Q: What does DFT-PBEsol give for Ni4AuCuSn2 (space group Amm2, #38) (+1% uniaxial strain along [100])?
A: The volume is 13.6 Å³/atom.

Task: estimate the DFT-PBEsol result for V6CoNi (space group Pm-3) (+3% uniaxial strain along [001]).
Answer: density 7.104 g/cm³, mean distance to the nearest neighbour 2.366 Å, shortest distance from Ni to its first shell of neighbours 2.559 Å, longest distance from Ni to its first shell of neighbours 2.630 Å and mean transverse strain -0.658 %

Q: What does WC give for a 2D sheet of zirconium(IV) sulfide (ZrS2) (-0.75% uniaxial strain along a shortest lattice vector)?
A: The ionization energy is 6.33 eV.

Task: estimate the SCAN result for δ-hafnium mononitride (at 6 GPa) (remark: without LO-TO splitting).
Answer: top optical phonon 510 cm-1

Task: estimate the DFT-PBEsol result for Ga3Al2AsSb4 (space group Imm2, #44) (+2.25% shear strain between [100] and [001]).
Answer: energy relative to the unstrained cell 1.723 meV/atom and shear stress 0.888 GPa

Q: What does PBE+U give for SrFe2P2O8 (space group R-3, #148)?
A: The lattice constant a is 4.885 Å and the lattice constant c is 22.75 Å.

Q: What does PBE+U give for Ba5V3Cr2O15 (space group Cm, #8)?
A: The energy of formation is -2.82 eV/atom.

Task: estimate the DFT-PBEsol result for TaNbRu2 (space group P4/mmm, #123) (+1.5% biaxial strain in the (001) plane) (remark: doubtful).
Answer: energy relative to the unstrained cell 6.352 meV/atom

Q: What does DFT-PBEsol give for PdNi3Sn4 (space group Pm, #6) (+2% biaxial strain in the (100) plane)?
A: The lattice constant a is 5.782 Å, the lattice constant b is 3.886 Å, the lattice constant c is 6.118 Å, the density is 9.149 g/cm³, the mean distance to the nearest neighbour is 2.554 Å and the shortest distance from Sn to its first shell of neighbours is 2.497 Å.

Task: estimate the DFT (LDA) result for Fe2CoNi (space group Pmmm) (+1% biaxial strain in the (001) plane).
Answer: density of states within about 0.2 eV of the Fermi level 1.644 states/eV per atom, mean Fermi velocity 2.012 10⁵ m/s, spin polarisation near the Fermi level 36.10 %, largest spin moment on one atom 1.758 μB, energy relative to the unstrained cell 3.320 meV/atom and mean in-plane stress, positive in tension 5.180 GPa

Task: estimate the DFT (r2SCAN) result for BiSi3 (space group Im-3m) (-1% biaxial strain in the (001) plane).
Answer: density of states within about 0.2 eV of the Fermi level 0.518 states/eV per atom, energy relative to the unstrained cell 2.395 meV/atom and mean in-plane stress, positive in tension -2.071 GPa

Q: What does EAM (force field) give for TiTaAl2 (space group Pmmm) (at 6 GPa) (remark: doubtful: it relaxed to a cell whose proportions differ from the given one's by over 8%)?
A: The volume is 16.6 Å³/atom.

Q: What does DFT-PBEsol give for Ge5SiN8 (space group I-4, #82)?
A: The lattice constant a is 6.774 Å, the lattice constant c is 6.716 Å, the density is 5.423 g/cm³, the mean distance to the nearest neighbour is 1.807 Å, the shortest distance from Ge to its first shell of neighbours is 1.834 Å and the longest distance from Ge to its first shell of neighbours is 1.863 Å.

Q: What does MEAM (force field) give for PtNi2 (space group Immm) (-1% uniaxial strain along [100])?
A: The energy relative to the unstrained cell is 0.959 meV/atom and the uniaxial stress, positive in tension is -2.549 GPa.

Q: What does SevenNet-0 (machine-learned potential) give for BaSrSnZrO6 (space group Pmmm) (remark: without LO-TO splitting)?
A: The top optical phonon is 742 cm-1.

Q: What does DFT-PBEsol give for Y2ScBiO6 (space group R3, #146)?
A: The energy of formation is -3.03 eV/atom.

Task: estimate the DFT-PBE result for Hf4Zr3Mn (space group Pmm2) (+2.25% shear strain between [001] and [010]).
Answer: computed band gap 0.00 eV

Q: What does DFT-PBE give for SnGe3 (space group Cmcm, #63)?
A: The computed band gap is 0.00 eV.

Task: estimate the DFT (r2SCAN) result for a 2D sheet of aluminum trichloride (AlCl3) (-2% biaxial strain in its plane).
Answer: energy relative to the unstrained cell 6.749 meV/atom and mean in-plane stress, positive in tension -1.315 N/m

Q: What does DFT-PBEsol give for CoNiSi4 (space group R-3m, #166) (-2.4% biaxial strain in the (0001) plane)?
A: The volume is 12.3 Å³/atom.

Task: estimate the PET-OMat-S (machine-learned potential) result for In6PNAs4 (space group Pmm2, #25) (-1.2% biaxial strain in the (001) plane).
Answer: volume 26.1 Å³/atom

Task: estimate the DFT-PBE result for In6SbBi5 (space group Pmm2, #25) (-1% biaxial strain in the (001) plane).
Answer: lattice constant a 4.928 Å, lattice constant b 14.78 Å, lattice constant c 5.062 Å, density 8.359 g/cm³, mean distance to the nearest neighbour 3.116 Å and shortest distance from In to its first shell of neighbours 3.066 Å

Q: What does DFT-PBE give for ScNbSi2 (space group Amm2, #38)?
A: The energy of formation is -0.41 eV/atom.

Q: What does GW (G₀W₀@PBE) give for barium titanium oxide (BaTiO3) (space group Amm2, #38) (+1.5% uniaxial strain along [010])?
A: The computed band gap is 3.88 eV.
Experiment gives unstrained BaTiO3 (tetragonal, P4mm) a band gap of 3.2 eV.

Q: What does PBE+D3(BJ) give for WPBr (space group P-6m2, #187)?
A: The energy of formation is 0.12 eV/atom.

Q: What does DFT-PBEsol give for HfZr2NbO8 (space group Pmm2, #25)?
A: The density is 7.446 g/cm³, the mean distance to the nearest neighbour is 2.062 Å, the lattice constant a is 3.564 Å, the lattice constant b is 3.564 Å, the lattice constant c is 10.21 Å and the mean distance from the Nb site to its 4 nearest neighbours is 2.042 Å.

Q: What does DFT-PBE give for YCuCoP2 (space group I-4m2, #119) (-3% uniaxial strain along [001])?
A: The density of states within about 0.2 eV of the Fermi level is 0.352 states/eV per atom, the energy relative to the unstrained cell is 6.558 meV/atom and the uniaxial stress, positive in tension is -4.844 GPa.

Task: estimate the DFT-PBEsol result for CaPbP (space group P-6m2).
Answer: elastic constant C44 9.62 GPa

Task: estimate the PET-OMAD-S (machine-learned potential) result for magnesium silicon nitride (MgSiN2) (space group P-6m2, #187) (remark: doubtful: it includes the strain energy of another functional's geometry).
Answer: energy of formation 0.38 eV/atom

Task: estimate the GFN1-xTB (tight binding) result for Ge7Si3 (space group R3m, #160) (remark: without LO-TO splitting).
Answer: top optical phonon 376 cm-1

Task: estimate the DFT-PBEsol result for CdHgSSe (space group P3m1, #156) (-1% biaxial strain in the (0001) plane).
Answer: computed band gap 0.00 eV

Task: estimate the rigid-ion Morse (force field) result for Ca2TiZrO6 (space group P4/mmm, #123) (at 2 GPa).
Answer: volume 12.6 Å³/atom